Simulation summary

compound; space group; case; functional; remark; surface energy [J/m²]; observed
rock-salt indium monoarsenide; Fm-3m, cubic; (001) surface, d_slab = 11.3 Å; PBE+D3(BJ); doubtful: it includes the strain energy of another functional's geometry; 0.57; InAs (F-43m): surface energy = 0.43 J/m² (single crystal, (110) face, indentation)
PbZnMnTi; Pmm2, orthorhombic; (110) surface, d_slab = 9.4 Å; PET-OMat-S (machine-learned potential); -; 0.59; -
ordered Hf0.5Zr0.5O2; I41/a, tetragonal; (110) surface, d_slab = 7.1 Å; MACE-MPA-0 (machine-learned potential); -; 0.89; -
NbZrCN; R3m, rhombohedral; (11-20) surface, d_slab = 4.8 Å; MACE-MPA-0 (machine-learned potential); -; 2.70; -
zinc-blende CdSe; F-43m; (110) surface, 6.6 Å film; SevenNet-l3i5 (machine-learned potential); -; 0.30; -
GeBiTe2; P2/m; (110) surface, 6.2 Å film; PBE; doubtful: it includes the strain energy of another functional's geometry; 0.09; -
zinc-blende GaN; F-43m; (110) surface, 7.9 Å film; LDA; -; 2.19; -
AlSc2N3; P-3m1, trigonal; (10-10) surface, d_slab = 10.8 Å; PBEsol; doubtful: it includes the strain energy of another functional's geometry; 3.14; -
B2 rhodium aluminide; Pm-3m, cubic; (110) surface, d_slab = 12.7 Å; MACE-MPA-0 (machine-learned potential); -; 1.85; -
zircon (ZrSiO4); -; (110) surface, d_slab = 7.0 Å; MACE-MPA-0 (machine-learned potential); -; 1.11; -
Ta5NbC6; C2/m; (100) surface, 4.7 Å film; PET-OMAD-S (machine-learned potential); -; 3.60; -
B2 PdMn; -; (110) surface, d_slab = 4.3 Å; PBEsol; not the ground state; 1.56; -
NiCoGeSi; Pmn21, orthorhombic; (010) surface, d_slab = 15.8 Å; PBE; doubtful: it includes the strain energy of another functional's geometry; 2.04; -
GaNi2Sb; Pmn21, orthorhombic; (100) surface, d_slab = 5.4 Å; LDA; doubtful: it includes the strain energy of another functional's geometry; 1.53; -
In6AsP2Sb3; P31m, trigonal; (10-10) surface, d_slab = 20.1 Å; PBE; -; 0.29; -
cobalt metal (Co); Fm-3m, cubic; (111) surface, d_slab = 12.2 Å; PET-OMat-S (machine-learned potential); -; 2.06; Co (Fm-3m): mean surface energy = 2.282 J/m² (high temperature, near melting point)
PdCoGeSi; P21, monoclinic; (001) surface, d_slab = 9.4 Å; PBE; doubtful: it includes the strain energy of another functional's geometry; 0.74; -
W3VGe2Si6; C2/m, monoclinic; (100) surface, d_slab = 11.8 Å; PET-OMAD-S (machine-learned potential); -; 2.18; -
magnesium orthostannate (Mg2SnO4); Pbam, orthorhombic; (010) surface, d_slab = 14.7 Å; SevenNet-l3i5 (machine-learned potential); -; 0.87; -
tetragonal silicon(IV) sulfide; -; (110) surface, d_slab = 13.4 Å; TPSS; doubtful: it includes the strain energy of another functional's geometry; 0.54; -
potassium bismuth disulfide (KBiS2); R-3m, rhombohedral; (11-20) surface, d_slab = 10.4 Å; PBE; -; 0.42; -
B1 tin monocarbide; -; (001) surface, d_slab = 4.7 Å; PBE; doubtful: it includes the strain energy of another functional's geometry; 0.61; -
α-GeTe; R3m; (11-20) surface, 16.9 Å film; PBE; -; 0.25; -
thortveitite-type In2Ge2O7; C2/m; (110) surface, 15.9 Å film; PBE; -; 0.77; -
calcium digermanide (CaGe2); P63mc, hexagonal; (10-10) surface, d_slab = 6.9 Å; PBEsol; -; 0.91; -
Bi2AuAgSr2; P-6m2, hexagonal; (11-20) surface, d_slab = 4.9 Å; PBE+D3(BJ); doubtful: it includes the strain energy of another functional's geometry; 0.81; -
WSn2; P6222; (0001) surface, 15.0 Å film; PET-OMAD-S (machine-learned potential); -; 0.80; -
SnBa; Cmcm, orthorhombic; (100) surface, d_slab = 10.7 Å; PET-OMat-S (machine-learned potential); -; 0.52; -
AgTlTe; Pnma; (010) surface, 4.9 Å film; SevenNet-0 (machine-learned potential); doubtful: the cells may differ in a second way, such as a distortion that only some of them made, so their differences needn't come from the stated change; 0.15; -
Sr2H3I; P-3m1, trigonal; (11-20) surface, d_slab = 10.6 Å; LDA; doubtful: it includes the strain energy of another functional's geometry; 0.56; -
MnP-type palladium monogermanide; Pnma, orthorhombic; (001) surface, d_slab = 6.2 Å; PET-OMAD-S (machine-learned potential); -; 1.27; -
LiAg; R-3m; (10-10) surface, 6.8 Å film; PBE; -; 0.61; -